Calculated properties

cubic Mg2Ge by r²SCAN → high-frequency relative permittivity 13.0, lattice contribution to the static dielectric constant 6.60, index of refraction 3.61, birefringence 0.000, below-gap reflectance 0.321, electronic polarisability 12.3 Å³ per formula unit [expt.: electronic permittivity = 13.9, refractive index = 3.9 (at 550 nm, approximate value)]